First-principles data

1. reaction Hf(CH3O)(MeCp)2(CH3)(NH3)* → Hf(CH3O)(MeCp)2(NH3)* + CH3* on Hf/N-terminated HfN(100): rev-vdW-DF2 hafnium-carbon distance in the activated complex (bond being broken) 4.22 Å, magnitude of the TS imaginary frequency with the slab atoms held fixed 246 cm-1, net Bader charge of the adsorbate at the transition state -1.94 e, zero-point energy correction to the forward activation energy -0.10 eV